Computed values

Compound; Symmetry; System; Functional; Remark; Result
monolayer of WS2; -; one impact of a neutral 25 eV Ar atom, incident along the normal, aimed at a point 0.1 Å from the highest W atom, on a line that passes 1.77 Å from S at the top and 1.80 Å from S at the top, slab at 0 K, at the moment of the greatest force on the projectile; DFT (r2SCAN); "not checked against measurements; one trajectory, not a mean"; potential energy referenced to the undisturbed surface and a distant projectile 18.36 eV
gaseous Mo(O)H2; -; name: dihydridooxomolybdenum; binary-encounter-Bethe (BEB) theory on G0W0 levels//ωB97X-D3(BJ); not checked against measurements; "total electron-impact ionization cross section at 70 eV 7.55 Å²; total electron-impact ionization cross section at 100 eV 7.41 Å²; total electron-impact ionization cross section at 200 eV 6.00 Å²; total electron-impact ionization cross section at 500 eV 3.61 Å²; total electron-impact ionization cross section at 1000 eV 2.21 Å²"
intermediate of HO2⁻-mediated oxidation of the Si–Si bond of Si(OH)3–SiH2F, a cluster model of silicon, in water; -; "3 further explicit waters, etchant at 1 mol/L, multistep oxidation; at this point: with the bond whole"; ωB97M-V/SMD//B3LYP-D4; -; "Si-Si Wiberg bond order (bond to the leaving group) 0.86; intrinsic atomic orbital partial charge on the central silicon atom 1.47 e; IAO charge on the leaving Si 0.81 e"
cubic AsB; F-43m, cubic; Pt interstitial defect; r2SCAN with HSE06 band edges; a lower state may be missing; zero-phonon line for electron capture in charge state +1 1.48 eV